First-principles data

Formula & Space group & Case & Theory & Remark & Result \\
\hline
orthorhombic SrSO2 & Aea2 & - & LAK & - & energy of formation -2.11 eV/atom \\
SrAuAs & I41md & (110) surface, 12.4 Å film & HSE06 & doubtful: this k-mesh is coarse for a metal & electron affinity 3.30 eV \\